We ran LDA on orthorhombic HfZr3O8 (hafnium zirconium oxide) (space group C222, no. 21) (remark: doubtful) and found that its hole eff. mass (directional harmonic avg.) is 1.146 m₀. When orthorhombic intermetallic TiMo (space group Cmmm, no. 65) (-0.8% uniaxial strain along [010]) is calculated with PBE, the longest Mo bond length in the first coordination shell is 3.184 Å and the avg. transverse strain εT is 0.302 %.